{"formula": "Cr–In pair (neutral atoms, isolated)", "case": "state: lowest found, energy reference: free atoms", "xc": "scalar-relativistic PBE0", "remark": "not checked against measurements", "V(r = 1.2 Å) [eV]": 68.77, "V(r = 1.3 Å) [eV]": 45.93, "V(r = 1.4 Å) [eV]": 30.70, "V(r = 1.5 Å) [eV]": 20.59, "V(r = 1.6 Å) [eV]": 13.82, "V(r = 1.8 Å) [eV]": 5.949}
{"formula": "Al–Ba pair (neutral atoms, isolated)", "case": "state: lowest found, energy reference: free atoms", "xc": "scalar-relativistic ωB97M-V", "remark": "not checked against measurements", "V(r = 0.6 Å) [eV]": 791.1, "V(r = 0.7 Å) [eV]": 482.2, "V(r = 0.8 Å) [eV]": 302.8, "V(r = 0.9 Å) [eV]": 200.5, "V(r = 1 Å) [eV]": 139.7, "V(r = 1.1 Å) [eV]": 100.5}
{"formula": "Si–Cl pair (neutral atoms, isolated)", "case": "state: lowest found, energy reference: free atoms", "xc": "scalar-relativistic Hartree-Fock", "remark": "not checked against measurements", "V(r = 0.4 Å) [eV]": 1158.0, "V(r = 0.45 Å) [eV]": 841.0, "V(r = 0.5 Å) [eV]": 621.6, "V(r = 0.6 Å) [eV]": 361.8, "V(r = 0.7 Å) [eV]": 227.5, "V(r = 0.8 Å) [eV]": 151.8}
{"formula": "Na–Ir pair (neutral atoms, isolated)", "case": "state: lowest found, energy reference: free atoms", "xc": "scalar-relativistic CCSD(T)", "remark": "not checked against measurements", "V(r = 0.45 Å) [eV]": 1717.9, "V(r = 0.5 Å) [eV]": 1247.8, "V(r = 0.6 Å) [eV]": 683.7, "V(r = 0.7 Å) [eV]": 400.1, "V(r = 0.8 Å) [eV]": 246.2}
{"formula": "I–Os pair (neutral atoms, isolated)", "case": "state: lowest found, energy reference: free atoms", "xc": "scalar-relativistic r²SCAN", "remark": "not checked against measurements; lacks spin-orbit coupling, which matters here", "V(r = 2 Å) [eV]": 0.401, "V(r = 2.2 Å) [eV]": -2.086, "V(r = 2.4 Å) [eV]": -2.758}
{"formula": "Fe–Kr pair (neutral atoms, isolated)", "case": "state: lowest found, energy reference: free atoms", "xc": "scalar-relativistic MP2", "remark": "not checked against measurements; less sure, as one determinant describes the pair poorly", "V(r = 2 Å) [eV]": 2.292, "V(r = 2.2 Å) [eV]": 1.296, "V(r = 2.4 Å) [eV]": 0.899}
{"formula": "He–Cl pair (neutral atoms, isolated)", "case": "state: lowest found, energy reference: free atoms", "xc": "scalar-relativistic PBE0", "remark": "not checked against measurements", "V(r = 0.05 Å) [eV]": 7008.6, "V(r = 0.07 Å) [eV]": 4487.8, "V(r = 0.1 Å) [eV]": 2682.6, "V(r = 0.125 Å) [eV]": 1892.6, "V(r = 0.15 Å) [eV]": 1402.7, "V(r = 0.2 Å) [eV]": 858.1}
{"formula": "an isolated pair of neutral Al and Mn atoms", "case": "lowest electronic state found, relative to the separate atoms", "xc": "scalar-relativistic PBE0", "remark": "not checked against measurements", "V(r = 1 Å) [eV]": 61.33, "V(r = 1.1 Å) [eV]": 39.07, "V(r = 1.2 Å) [eV]": 25.31, "V(r = 1.3 Å) [eV]": 16.52, "V(r = 1.4 Å) [eV]": 10.94, "V(r = 1.5 Å) [eV]": 7.254}
{"formula": "an isolated pair of neutral Ar and K atoms", "case": "lowest electronic state found, relative to the separate atoms", "xc": "scalar-relativistic r²SCAN", "remark": "not checked against measurements", "V(r = 1 Å) [eV]": 95.33, "V(r = 1.1 Å) [eV]": 67.00, "V(r = 1.2 Å) [eV]": 49.29, "V(r = 1.3 Å) [eV]": 36.94, "V(r = 1.4 Å) [eV]": 27.22, "V(r = 1.5 Å) [eV]": 20.02}
{"formula": "Mg–In pair (neutral atoms, isolated)", "case": "state: lowest found, energy reference: free atoms", "xc": "scalar-relativistic Hartree-Fock", "remark": "not checked against measurements", "V(r = 1.8 Å) [eV]": 6.072, "V(r = 2 Å) [eV]": 3.397, "V(r = 2.2 Å) [eV]": 1.980, "V(r = 2.4 Å) [eV]": 0.985, "V(r = 2.6 Å) [eV]": 0.468, "V(r = 2.8 Å) [eV]": 0.222}
{"formula": "an isolated pair of neutral K and Ti atoms", "case": "lowest electronic state found, relative to the separate atoms", "xc": "scalar-relativistic LDA", "remark": "not checked against measurements", "V(r = 1.1 Å) [eV]": 53.78, "V(r = 1.2 Å) [eV]": 36.03, "V(r = 1.3 Å) [eV]": 24.12, "V(r = 1.4 Å) [eV]": 15.95, "V(r = 1.5 Å) [eV]": 10.36, "V(r = 1.6 Å) [eV]": 6.578}
{"formula": "Ar–Ca pair (neutral atoms, isolated)", "case": "state: lowest found, energy reference: free atoms", "xc": "scalar-relativistic LDA", "remark": "not checked against measurements", "V(r = 1.8 Å) [eV]": 5.279, "V(r = 2 Å) [eV]": 2.431, "V(r = 2.2 Å) [eV]": 1.128, "V(r = 2.4 Å) [eV]": 0.554, "V(r = 2.6 Å) [eV]": 0.297, "V(r = 2.8 Å) [eV]": 0.167}
{"formula": "Ar–Pt pair (neutral atoms, isolated)", "case": "state: lowest found, energy reference: free atoms", "xc": "scalar-relativistic r²SCAN", "remark": "not checked against measurements; lacks spin-orbit coupling, which matters here", "V(r = 1.6 Å) [eV]": 8.357, "V(r = 1.8 Å) [eV]": 2.681, "V(r = 2 Å) [eV]": 0.730, "V(r = 2.2 Å) [eV]": 0.252, "V(r = 2.4 Å) [eV]": 0.250, "V(r = 2.6 Å) [eV]": 0.055}
{"formula": "Ru–La pair (neutral atoms, isolated)", "case": "state: lowest found, energy reference: free atoms", "xc": "scalar-relativistic LDA", "remark": "not checked against measurements", "V(r = 1.4 Å) [eV]": 25.88, "V(r = 1.5 Å) [eV]": 11.42, "V(r = 1.6 Å) [eV]": 2.490, "V(r = 1.8 Å) [eV]": -5.931, "V(r = 2 Å) [eV]": -8.061}
{"formula": "C–Y pair (neutral atoms, isolated)", "case": "state: lowest found, energy reference: free atoms", "xc": "scalar-relativistic ωB97M-V", "remark": "not checked against measurements", "V(r = 0.9 Å) [eV]": 64.65, "V(r = 1 Å) [eV]": 37.71, "V(r = 1.1 Å) [eV]": 21.39, "V(r = 1.2 Å) [eV]": 11.52, "V(r = 1.3 Å) [eV]": 5.556, "V(r = 1.4 Å) [eV]": 1.881}
{"formula": "Sr–Au pair (neutral atoms, isolated)", "case": "state: lowest found, energy reference: free atoms", "xc": "scalar-relativistic LDA", "remark": "not checked against measurements", "V(r = 2.4 Å) [eV]": -2.764}
{"formula": "Nb–Tl pair (neutral atoms, isolated)", "case": "state: lowest found, energy reference: free atoms", "xc": "scalar-relativistic ωB97M-V", "remark": "not checked against measurements", "V(r = 0.8 Å) [eV]": 733.7, "V(r = 0.9 Å) [eV]": 447.6, "V(r = 1 Å) [eV]": 281.2}
{"formula": "Na–In pair (neutral atoms, isolated)", "case": "state: lowest found, energy reference: free atoms", "xc": "scalar-relativistic PBE0", "remark": "not checked against measurements", "V(r = 0.2 Å) [eV]": 9774.8, "V(r = 0.25 Å) [eV]": 6007.9, "V(r = 0.3 Å) [eV]": 3958.5, "V(r = 0.35 Å) [eV]": 2761.6, "V(r = 0.4 Å) [eV]": 1981.0, "V(r = 0.45 Å) [eV]": 1431.5}
{"formula": "Cr–Zn pair (neutral atoms, isolated)", "case": "state: lowest found, energy reference: free atoms", "xc": "scalar-relativistic ωB97M-V", "remark": "not checked against measurements", "V(r = 0.25 Å) [eV]": 7777.9, "V(r = 0.3 Å) [eV]": 5032.2, "V(r = 0.35 Å) [eV]": 3441.2, "V(r = 0.4 Å) [eV]": 2443.1, "V(r = 0.45 Å) [eV]": 1689.4, "V(r = 0.5 Å) [eV]": 1186.6}
{"formula": "Ti–Tl pair (neutral atoms, isolated)", "case": "state: lowest found, energy reference: free atoms", "xc": "scalar-relativistic LDA", "remark": "not checked against measurements; lacks spin-orbit coupling, which matters here", "V(r = 1.6 Å) [eV]": 14.87, "V(r = 1.8 Å) [eV]": 5.715, "V(r = 2 Å) [eV]": 1.327, "V(r = 2.2 Å) [eV]": -0.847, "V(r = 2.4 Å) [eV]": -1.756}
{"formula": "Fe–Mo pair (neutral atoms, isolated)", "case": "state: lowest found, energy reference: free atoms", "xc": "scalar-relativistic MP2", "remark": "not checked against measurements; less sure, as one determinant describes the pair poorly", "V(r = 1 Å) [eV]": 93.66, "V(r = 1.1 Å) [eV]": 52.12}
{"formula": "F–Na pair (neutral atoms, isolated)", "case": "state: lowest found, energy reference: free atoms", "xc": "scalar-relativistic PBE0", "remark": "not checked against measurements", "V(r = 1.4 Å) [eV]": -0.459, "V(r = 1.5 Å) [eV]": -2.431}
{"formula": "Nb–W pair (neutral atoms, isolated)", "case": "state: lowest found, energy reference: free atoms", "xc": "scalar-relativistic ωB97M-V", "remark": "not checked against measurements; lacks spin-orbit coupling, which matters here", "V(r = 1.8 Å) [eV]": -1.512, "V(r = 2 Å) [eV]": -3.133}
{"formula": "an isolated pair of neutral Ne and Xe atoms", "case": "lowest electronic state found, relative to the separate atoms", "xc": "scalar-relativistic PBE0", "remark": "the same calculation in r2SCAN missed its lab check on noble gases' repulsion below 80 eV", "V(r = 3 Å) [eV]": 0.084, "V(r = 3.25 Å) [eV]": 0.026}
{"formula": "B–Rb pair (neutral atoms, isolated)", "case": "state: lowest found, energy reference: free atoms", "xc": "scalar-relativistic Hartree-Fock", "remark": "not checked against measurements", "V(r = 0.4 Å) [eV]": 815.1, "V(r = 0.45 Å) [eV]": 593.7, "V(r = 0.5 Å) [eV]": 443.0, "V(r = 0.6 Å) [eV]": 264.4, "V(r = 0.7 Å) [eV]": 168.9, "V(r = 0.8 Å) [eV]": 110.8}
{"formula": "Ar–Bi pair (neutral atoms, isolated)", "case": "state: lowest found, energy reference: free atoms", "xc": "scalar-relativistic ωB97M-V", "remark": "not checked against measurements", "V(r = 0.7 Å) [eV]": 730.2, "V(r = 0.8 Å) [eV]": 450.9, "V(r = 0.9 Å) [eV]": 290.4}
{"formula": "Xe–Pb pair (neutral atoms, isolated)", "case": "state: lowest found, energy reference: free atoms", "xc": "scalar-relativistic CCSD(T)", "remark": "not checked against measurements", "V(r = 0.45 Å) [eV]": 6581.6, "V(r = 0.5 Å) [eV]": 4800.2, "V(r = 0.6 Å) [eV]": 2705.5, "V(r = 0.7 Å) [eV]": 1585.8, "V(r = 0.8 Å) [eV]": 979.1, "V(r = 0.9 Å) [eV]": 621.0}
{"formula": "Ni–Nb pair (neutral atoms, isolated)", "case": "state: lowest found, energy reference: free atoms", "xc": "scalar-relativistic MP2", "remark": "not checked against measurements", "V(r = 0.7 Å) [eV]": 539.7, "V(r = 1.1 Å) [eV]": 61.10, "V(r = 1.2 Å) [eV]": 34.77}
{"formula": "La–Tl pair (neutral atoms, isolated)", "case": "state: lowest found, energy reference: free atoms", "xc": "scalar-relativistic PBE0", "remark": "not checked against measurements; lacks spin-orbit coupling, which matters here", "V(r = 1.2 Å) [eV]": 155.9, "V(r = 1.3 Å) [eV]": 104.7, "V(r = 1.4 Å) [eV]": 71.62, "V(r = 1.5 Å) [eV]": 49.51, "V(r = 1.6 Å) [eV]": 34.34, "V(r = 1.8 Å) [eV]": 16.26}
{"formula": "an isolated pair of neutral Ga and Pb atoms", "case": "lowest electronic state found, relative to the separate atoms", "xc": "scalar-relativistic PBE0", "remark": "not checked against measurements; lacks spin-orbit coupling, which matters here", "V(r = 1.8 Å) [eV]": 5.198, "V(r = 2 Å) [eV]": 1.287, "V(r = 2.2 Å) [eV]": -0.756, "V(r = 2.4 Å) [eV]": -1.690}
{"formula": "an isolated pair of neutral Ne atoms", "case": "lowest electronic state found, relative to the separate atoms", "xc": "scalar-relativistic CCSD(T)", "remark": "the same calculation in r2SCAN missed its lab check on noble gases' repulsion below 80 eV", "V(r = 0.8 Å) [eV]": 66.33, "V(r = 0.9 Å) [eV]": 50.97, "V(r = 1 Å) [eV]": 36.32, "V(r = 1.1 Å) [eV]": 23.84, "V(r = 1.2 Å) [eV]": 15.10, "V(r = 1.3 Å) [eV]": 9.513}
{"formula": "V–Co pair (neutral atoms, isolated)", "case": "state: lowest found, energy reference: free atoms", "xc": "scalar-relativistic r²SCAN", "remark": "not checked against measurements; r2SCAN's free V atom has a configuration that isn't the lowest in CCSD(T); r2SCAN's free Co atom has a configuration that isn't the lowest in CCSD(T)", "V(r = 0.8 Å) [eV]": 162.9, "V(r = 0.9 Å) [eV]": 94.18, "V(r = 1 Å) [eV]": 53.70, "V(r = 1.1 Å) [eV]": 29.46, "V(r = 1.2 Å) [eV]": 15.03, "V(r = 1.3 Å) [eV]": 6.864}